We ran r2SCAN+rVV10 on the reaction O-AlMe2* + N2H4 → O-AlMe(NHNH2)* + CH4 (co-reactant's ligand exchange; following O-H* + AlMe3 → O-AlMe2* + CH4; the grafted Al is bonded to one O and one OH of the surface) on SiO<sub>2</sub>(101) surface (α-cristobalite) bearing 4.9 OH/nm² as single silanols (cell cross-section 1.63 nm² parallel to the surface) and found that its Al-N distance at the transition state (a bond that the reaction forms) is 1.98 Å, its H-O distance at the transition state (a bond that the reaction forms) is 1.62 Å, its H-C distance at the transition state (a bond that the reaction forms) is 1.28 Å, its N-H distance at the transition state (a bond that the reaction breaks) is 1.06 Å, its O-H distance at the transition state (a bond that the reaction breaks) is 1.38 Å and its Al-C distance at the transition state (a bond that the reaction breaks) is 2.10 Å.